Simulation summary

| Formula | Space group | Case | Method | Remark | Result |
|---|---|---|---|---|---|
| orthorhombic Nd3Cu4Ge4(1 2 1) surface | Immm | - | DFT-PBEsol | - | E_vac − E_F 3.8 eV |
| trigonal HoCuSeS(11-20) surface | P3m1 | - | HSE06, with the vacuum from r2SCAN+rVV10 | 4f levels left out | HSE06 ionisation potential (IP) 5.07 eV; electron affinity (EA) from the HSE06 hybrid functional 2.92 eV |
| trigonal TiW2O8 | P-3m1 | - | optB86b-vdW | - | exfoliation energy per unit area 36.0 meV/Å^2 |
| La2MgMnO6 | R-3 | - | r2SCAN+U | - | maximum local magnetic moment 2.57 μ_B; magnetic polarization J 0.00 T; min(E_non-FM) − E_FM -4 meV per magnetic atom |
| tetragonal Lu2IrIn(1 0 2) surface | P4/mmm | - | DFT (r2SCAN) | - | γ_surf 1.1 J m⁻² |
| MgPdF6 | R-3 | - | DFT (r2SCAN) | - | shear modulus G 33 GPa; Young modulus 77 GPa |
| C14 FeBe2(11-22) surface | P6_3/mmc | - | DFT (r2SCAN) | - | E_vac − E_F 4.8 eV |
| tetragonal CaTa2Ir2(0 0 1) surface | I4/mmm | - | DFT (r2SCAN) | - | r²SCAN adsorption energy E_ads of molecularly adsorbed CH4 -0.15 eV |
| tetragonal Hg3BeTe4 | I-42m | - | DFT (r2SCAN) | - | bulk modulus B 44 GPa |
| rhombohedral Sr4IrO6(11-20) surface | R-3c | - | the study of adsorption in HSE06+D4 (starting from r2SCAN's structures) | - | H* adsorption energy ΔE_ads (hybrid DFT, HSE06+D4) -1.10 eV |
| trigonal CuScTeS(11-20) surface | P3m1 | atoms: as cut | r2SCAN+rVV10 | - | IE (semilocal DFT) 3.81 eV; χ (semilocal DFT) 3.23 eV |
| rhombohedral Rh4GaGe3(02-21) surface | R3 | - | DFT (r2SCAN) | - | γ_surf 1.4 J m⁻² |
| orthorhombic Sm2Pd5Cu5(1 1 0) surface | Cmmm | - | DFT (r2SCAN) | - | γ_surf 1.5 J m⁻² |
| tetragonal Mo2Ni(0 0 1) surface | I4/mmm | slab: large | DFT (r2SCAN) | - | carbon adsorption energy calculated with the r²SCAN functional 0.52 eV; oxygen adsorption energy calculated with the r²SCAN functional -1.80 eV; carbon adsorption energy minus oxygen adsorption energy with the r2SCAN meta-GGA functional 2.32 eV |
| cubic Sr3B2N4 | Pm-3m | - | r2SCAN+rVV10 | - | average volume per atom 16 Å^3/atom |
| rhombohedral Hg5Te4Se | R3m | neutral point defect Vac_Hg, Hg-rich | r2SCAN+rVV10 | - | formation energy 1.1 eV |